{"formula": "Nb5Mn", "sg": "P4/mmm", "case": "uniaxial strain ∥ [100]: +1%", "xc": "LDA", "calculated band gap [eV]": 0.00}
{"formula": "FeCo5Pd", "sg": "R3m", "xc": "r²SCAN", "calculated band gap [eV]": 0.00}
{"formula": "Cd5HgS5Te", "sg": "P3m1", "xc": "HSE06", "calculated band gap [eV]": 0.53}
{"formula": "Bi3SbO2S4", "sg": "Cm", "case": "pressurized to 6 GPa", "xc": "PBEsol", "calculated band gap [eV]": 0.76}
{"formula": "BaSrAu2O8", "sg": "P1", "xc": "HSE06", "calculated band gap [eV]": 1.88}
{"formula": "Al6Te2Se3S", "sg": "P3m1", "xc": "HSE06+D3", "calculated band gap [eV]": 1.63}
{"formula": "FePt3", "sg": "I4/mmm", "xc": "HSE06", "calculated band gap [eV]": 0.00}
{"formula": "BiSbTe2O7", "sg": "C2/m", "xc": "MGGAC", "calculated band gap [eV]": 3.13}
{"formula": "V7Rh", "sg": "I4/mmm", "case": "-2% biaxial strain in the (001) plane", "xc": "LDA", "calculated band gap [eV]": 0.00}
{"formula": "Sr2TaNO3", "sg": "Immm", "case": "pressurized to 2 GPa", "xc": "r²SCAN", "calculated band gap [eV]": 1.05}
{"formula": "HfTiCSi", "sg": "R3m", "xc": "TPSS", "calculated band gap [eV]": 0.00}
{"formula": "NaFeH3", "sg": "P63/mmc", "case": "spins parallel", "xc": "AM05", "calculated band gap [eV]": 0.00}
{"formula": "Ru2Ge", "sg": "P63/mmc", "xc": "PBEsol", "calculated band gap [eV]": 0.00}
{"formula": "ZnSnBi2", "sg": "Pmmn", "xc": "r²SCAN", "calculated band gap [eV]": 0.00}
{"formula": "Sr2PdLiAs2", "sg": "Pmmn", "xc": "LDA", "calculated band gap [eV]": 0.00}
{"formula": "TiRhPtCu", "sg": "Pmmm", "case": "at 6 GPa", "xc": "OFR2", "calculated band gap [eV]": 0.00}